First-principles data

Crystal	Symmetry	Case	Functional	Remark	Result
2H-aluminum nitride	-	pair made of an aluminum vacancy and a silicon-for-aluminum substitution, charge +1, spin 3/2, about C1 symmetry, nucleus: Al with 4 N at 1.87 to 1.89 Å, 1.87 Å from the atom with the most spin	HSE06	the ground state is unsure; the sign means little, as η is near 1	quadrupole coupling constant CQ(²⁷Al) -2.76 MHz; quadrupolar asymmetry parameter ηQ 0.90
α-aluminum oxide	R-3c	interstitial iridium atom, charge +2, spin 1/2, about Ci symmetry, nucleus: Al with 6 O at 1.81 to 1.99 Å, 3.75 Å from the atom with the most spin, mean of 2 alike	r2SCAN on HSE06 geometries	-	quadrupole coupling constant CQ(²⁷Al) -4.73 MHz; ∫(ρ↑ − ρ↓) dV over the atom's Voronoi cell 0.004 electrons